DFT results

spinel CdYb$_{2}$Se$_{4}$; r²SCAN+rVV10; magnitude of the Yb spin magnetic moment with spin-orbit coupling 0.58 Bohr magnetons
Ba2Cu3CmO6 (P4/mmm); DFT-r2SCAN; size of the spin moment μ$_{S}$ per curium atom with spin-orbit interaction included 6.29 Bohr magnetons
PaHg$_{3}$Te$_{2}$Cl$_{6}$ (P2$_{1}$/c, No. 14); r²SCAN+rVV10; magnitude of the Pa spin magnetic moment with spin-orbit coupling 0.85 Bohr magnetons; total spin mag. moment incl. SO coupling 0.93 μB per formula unit
SnInY$_{2}$ (P4/mmm, No. 123); DFT-r2SCAN; magnitude of the Y spin magnetic moment with spin-orbit coupling 0.30 Bohr magnetons
rhombohedral Tl<sub>2</sub>Zn<sub>3</sub>TcF<sub>12</sub> (R-3m, No. 166); DFT-r2SCAN; magnitude of the Tc spin magnetic moment with spin-orbit coupling 1.73 Bohr magnetons; total spin mag. moment incl. SO coupling 3.00 μB per formula unit
Pt$_{3}$Ni$_{3}$Fe$_{2}$ (Pmmm, No. 47); DFT-r2SCAN; magnitude of the Fe spin magnetic moment with spin-orbit coupling 3.41 Bohr magnetons; magnitude of the Ni spin magnetic moment with spin-orbit coupling 0.91 Bohr magnetons; magnitude of the Pt spin magnetic moment with spin-orbit coupling 0.41 Bohr magnetons; total spin mag. moment incl. SO coupling 10.36 μB per formula unit
NpRb$_{6}$O$_{6}$ (R$\bar{3}$, No. 148); DFT-r2SCAN; magnitude of the Np spin magnetic moment with spin-orbit coupling 0.98 Bohr magnetons; total spin mag. moment incl. SO coupling 0.95 μB per formula unit
Ti3Te (Pm-3m); DFT-r2SCAN; magnitude of the Ti spin magnetic moment with spin-orbit coupling 0.50 Bohr magnetons